First-principles data

## SnYLa2O (space group P4/mmm, No. 123)
r²SCAN results
interband ε$_2$ at 3 eV: 9.6
interband ε$_2$ at 5 eV: 6.8

## ScRh$_4$CuGa$_2$ (space group P4/mmm)
r²SCAN results
interband ε$_2$ at 0.5 eV: 35
interband ε$_2$ at 0.75 eV: 31
interband ε$_2$ at 1 eV: 27
interband ε$_2$ at 1.25 eV: 23
interband ε$_2$ at 1.5 eV: 22
interband ε$_2$ at 2 eV: 20

## Ca$_3$AgIn$_{12}$ (space group P4/mmm)
r²SCAN results
interband ε$_2$ at 0.5 eV: 102
interband ε$_2$ at 0.75 eV: 95
interband ε$_2$ at 1 eV: 70
interband ε$_2$ at 1.25 eV: 48
interband ε$_2$ at 1.5 eV: 32
interband ε$_2$ at 2 eV: 16

## Y$_6$Mg$_{23}$Rh (space group Fm$\bar{3}$m)
r²SCAN results
interband ε$_2$ at 3 eV: 8.3
interband ε$_2$ at 5 eV: 2.7

## CaGaAl (space group P-6m2)
r²SCAN results
interband ε$_2$ at 3 eV: 11
interband ε$_2$ at 5 eV: 4.6

## Y$_2$Pd$_4$Au$_3$ (space group C2/m)
r²SCAN results
interband ε$_2$ at 3 eV: 13
interband ε$_2$ at 5 eV: 8.0

## Pt (platinum) (space group P6$_3$/mmc)
r²SCAN results
interband ε$_2$ at 0.5 eV: 207
interband ε$_2$ at 0.75 eV: 84
interband ε$_2$ at 1 eV: 52
interband ε$_2$ at 1.25 eV: 36
interband ε$_2$ at 1.5 eV: 27
interband ε$_2$ at 2 eV: 19

## Hf$_5$Zr$_2$Co$_2$Pd (space group P4/mbm)
r²SCAN results
interband ε$_2$ at 0.5 eV: 94
interband ε$_2$ at 0.75 eV: 52
interband ε$_2$ at 1 eV: 36
interband ε$_2$ at 1.25 eV: 24
interband ε$_2$ at 1.5 eV: 18
interband ε$_2$ at 2 eV: 21

## Pd$_3$RhSe$_8$ (space group R$\bar{3}$m)
r2SCAN+rVV10 results
interband ε$_2$ at 3 eV: 14
interband ε$_2$ at 5 eV: 4.2

## MgIn8Ga2 (space group Cmmm)
r²SCAN results
interband ε$_2$ at 3 eV: 4.9
interband ε$_2$ at 5 eV: 1.2

## Mg$_3$Pd$_4$As (space group R$\bar{3}$m)
r²SCAN results
interband ε$_2$ at 3 eV: 11
interband ε$_2$ at 5 eV: 6.7

## YSc$_2$PtAu$_2$In$_3$ (space group Amm2)
r²SCAN results
interband ε$_2$ at 3 eV: 14
interband ε$_2$ at 5 eV: 7.8

## YMgRu (space group P$\bar{6}$2m)
r²SCAN results
interband ε$_2$ at 0.5 eV: 59
interband ε$_2$ at 0.75 eV: 52
interband ε$_2$ at 1 eV: 64
interband ε$_2$ at 1.25 eV: 40
interband ε$_2$ at 1.5 eV: 30
interband ε$_2$ at 2 eV: 28

## Ru$_2$ZrGa (space group P4/mmm)
r²SCAN results
interband ε$_2$ at 0.5 eV: 33
interband ε$_2$ at 0.75 eV: 18
interband ε$_2$ at 1 eV: 7.7
interband ε$_2$ at 1.25 eV: 9.7
interband ε$_2$ at 1.5 eV: 12
interband ε$_2$ at 2 eV: 20

## MgHfZr$_2$ (space group P4/mmm)
r²SCAN results
interband ε$_2$ at 3 eV: 13
interband ε$_2$ at 5 eV: 7.0

## TiTaPd$_4$ (space group P4/mmm)
r²SCAN results
interband ε$_2$ at 0.5 eV: 28
interband ε$_2$ at 0.75 eV: 23
interband ε$_2$ at 1 eV: 18
interband ε$_2$ at 1.25 eV: 12
interband ε$_2$ at 1.5 eV: 11
interband ε$_2$ at 2 eV: 18

## ScTiCu$_4$Al$_2$ (space group I4$_1$/amd)
r²SCAN results
interband ε$_2$ at 0.5 eV: 31
interband ε$_2$ at 0.75 eV: 26
interband ε$_2$ at 1 eV: 21
interband ε$_2$ at 1.25 eV: 26
interband ε$_2$ at 1.5 eV: 23
interband ε$_2$ at 2 eV: 13

## V$_2$Mo$_2$Al$_3$ (space group R$\bar{3}$m)
r²SCAN results
interband ε$_2$ at 3 eV: 20
interband ε$_2$ at 5 eV: 11

## Nb$_{12}$IrPt$_3$ (space group Pmmm)
r²SCAN results
interband ε$_2$ at 3 eV: 18
interband ε$_2$ at 5 eV: 12

## CaAgGa$_4$ (space group Cmcm)
r²SCAN results
interband ε$_2$ at 0.5 eV: 89
interband ε$_2$ at 0.75 eV: 96
interband ε$_2$ at 1 eV: 82
interband ε$_2$ at 1.25 eV: 58
interband ε$_2$ at 1.5 eV: 40
interband ε$_2$ at 2 eV: 27

## Ba4SrAl5Ge (space group P-6m2)
r²SCAN results
interband ε$_2$ at 3 eV: 14
interband ε$_2$ at 5 eV: 4.3

## NiIr$_2$Pt (space group I$\bar{4}$m2)
r²SCAN results
interband ε$_2$ at 0.5 eV: 129
interband ε$_2$ at 0.75 eV: 96
interband ε$_2$ at 1 eV: 80
interband ε$_2$ at 1.25 eV: 78
interband ε$_2$ at 1.5 eV: 62
interband ε$_2$ at 2 eV: 40

## La$_4$ZrN$_4$ (space group R$\bar{3}$m)
r2SCAN+rVV10 results
interband ε$_2$ at 3 eV: 6.3
interband ε$_2$ at 5 eV: 5.5

## Sr$_3$Ag$_4$Zn$_2$ (space group C2/m)
r²SCAN results
interband ε$_2$ at 3 eV: 3.6
interband ε$_2$ at 5 eV: 3.1

## LaAu$_9$In$_2$ (space group R$\bar{3}$m)
r²SCAN results
interband ε$_2$ at 0.5 eV: 136
interband ε$_2$ at 0.75 eV: 66
interband ε$_2$ at 1 eV: 36
interband ε$_2$ at 1.25 eV: 25
interband ε$_2$ at 1.5 eV: 20
interband ε$_2$ at 2 eV: 13

## RuAuZn (space group P4/nmm)
r²SCAN results
interband ε$_2$ at 0.5 eV: 28
interband ε$_2$ at 0.75 eV: 30
interband ε$_2$ at 1 eV: 46
interband ε$_2$ at 1.25 eV: 44
interband ε$_2$ at 1.5 eV: 56
interband ε$_2$ at 2 eV: 27

## Ba$_2$IrIn$_6$ (space group P$\bar{3}$m1)
r²SCAN results
interband ε$_2$ at 3 eV: 11
interband ε$_2$ at 5 eV: 5.3

## Ca$_2$Ir$_3$ZnAl$_4$ (space group P$\bar{4}$m2)
r²SCAN results
interband ε$_2$ at 0.5 eV: 97
interband ε$_2$ at 0.75 eV: 64
interband ε$_2$ at 1 eV: 47
interband ε$_2$ at 1.25 eV: 32
interband ε$_2$ at 1.5 eV: 24
interband ε$_2$ at 2 eV: 15

## Hf$_3$RhPd$_2$Al$_3$ (space group P$\bar{6}$2m)
r²SCAN results
interband ε$_2$ at 3 eV: 13
interband ε$_2$ at 5 eV: 11

## BaPt3Ag2 (space group P6/mmm)
r²SCAN results
interband ε$_2$ at 0.5 eV: 13
interband ε$_2$ at 0.75 eV: 14
interband ε$_2$ at 1 eV: 10
interband ε$_2$ at 1.25 eV: 27
interband ε$_2$ at 1.5 eV: 27
interband ε$_2$ at 2 eV: 24

## Ta$_5$W$_5$Mo$_2$ (space group C2/m)
r²SCAN results
interband ε$_2$ at 3 eV: 21
interband ε$_2$ at 5 eV: 18

## YTaIr$_2$Al (space group I$\bar{4}$m2)
r²SCAN results
interband ε$_2$ at 0.5 eV: 52
interband ε$_2$ at 0.75 eV: 58
interband ε$_2$ at 1 eV: 33
interband ε$_2$ at 1.25 eV: 20
interband ε$_2$ at 1.5 eV: 19
interband ε$_2$ at 2 eV: 15